Calculated properties

According to LAK on r2SCAN geometries, a Zn atom (bonded to 5 O; 2.42 Å from the defect) at an O vacancy (charge +2; the missing O was bonded to 1 In and 3 Zn; nearest metals Zn at 2.0 Å, In at 2.2 Å, Zn at 2.4 Å, Zn at 2.7 Å and Zn at 3.3 Å) in amorphous InGaZnO4 (remark: such values missed their lab check; a learned potential made the glass; includes a lasting rearrangement of the glass) has a ⁶⁷Zn NMR quadrupolar coupling parameter C_Q of -22.9 MHz.